At the HSE06 on r2SCAN geometries level, an O atom (bonded to 2 In and 1 Ga; 3.44 Å from the defect) at interstitial H (charge -1; as H on metal; nearest metals Zn at 1.7 Å, Ga at 1.7 Å, Ga at 3.1 Å, In at 3.4 Å and In at 3.4 Å) in InGaZnO₄ in the amorphous phase (remark: such values missed their lab check; a learned potential made the glass; usually not the lowest form at this charge; includes a lasting rearrangement of the glass) shows an oxygen-17 quadrupolar coupling C_Q of 5.89 MHz.